Computed values

With r2SCAN shifted to the HSE06 gap, we obtain for MgHgP2O7 in P-1 a refractive index at long wavelengths of 1.75, an electronic permittivity of 3.06, a refractive index at 589 nm of 1.77, a birefringence at long wavelengths of 0.068, a birefringence at 589 nm of 0.075 and a Abbe number of 46.
With r2SCAN, we obtain for Sr2CuAsN in P21/m an electrons per atom (filled shells, N 2p) of 4.7 and a band centre from the Fermi level (filled shells, N 2p) of -1.61 eV.
With r2SCAN+U, we obtain for the cadmium chromium fluoride CdCrF6 in R-3 an other spins edge below the valence band top of 1.28 eV and an other spins edge above the conduction band bottom of 1.54 eV.
With r2SCAN+rVV10, we obtain for RbBi2CuBr8 in P-1 a mean Bader charge (Rb) of 0.84 e, a mean Bader charge (Bi) of 1.51 e, a mean Bader charge (Cu) of 0.49 e and a mean Bader charge (Br) of -0.54 e.
With r2SCAN+U, we obtain for the calcium manganese ruthenium oxide Ca2MnRuO6 in P21/m a magnetisation of 0.10 T and a spin polarisation at Fermi level of 100 %.
Calculations on C1b MnAuSb with r2SCAN (remark: metallic, and in good metals electrons carry most of the heat) yield a bulk over shear modulus of 3.84, a longitudinal sound speed of 3.54 km/s, a transverse sound speed of 1.55 km/s, a mean sound speed of 1.76 km/s, a Debye temperature of 187 K and a minimum lattice thermal conductivity of 0.47 W/(m K).
With r2SCAN+rVV10, we obtain for the lanthanum rhodium antimonide LaRhSb in I41md a mean Bader basin volume (La) of 22.3 Å³, a mean Bader basin volume (Rh) of 24.4 Å³ and a mean Bader basin volume (Sb) of 27.9 Å³.
Calculations on AlHCl4 in C2/c with r2SCAN+rVV10 shifted to the HSE06 gap yield a refractive index at long wavelengths of 1.70, an electronic permittivity of 2.88, a refractive index at 589 nm of 1.72, a birefringence at long wavelengths of 0.152, a birefringence at 589 nm of 0.161 and a Abbe number of 48.
With r2SCAN, we obtain for Gd2Te4O11 in C2/c an electrons per atom (filled shells, Gd 5d) of 1.1, a band centre from the valence band top (filled shells, Gd 5d) of -3.27 eV, an electrons per atom (filled shells, Gd 4f) of 7.1, a band centre from the valence band top (filled shells, Gd 4f) of -2.61 eV, an electrons per atom (filled shells, Te 5s) of 1.3 and a band centre from the valence band top (filled shells, Te 5s) of -8.05 eV.
With r2SCAN, we obtain for the yttrium aluminum germanide Y2AlGe3 in Pnma an elastic constant (C44) of 57.3 GPa, an elastic constant (C55) of 33.9 GPa and an elastic constant (C66) of 64.2 GPa.
Calculations on NiPd2 in C2/m with r2SCAN (remark: metallic, and in good metals electrons carry most of the heat) yield a bulk over shear modulus of 2.91, a longitudinal sound speed of 4.83 km/s, a transverse sound speed of 2.35 km/s, a mean sound speed of 2.64 km/s, a Debye temperature of 327 K and a minimum lattice thermal conductivity of 0.92 W/(m K).
With HSE06, we obtain for K4LiPa3Te8 in R-3m a calculated gap of one spin of 2.30 eV.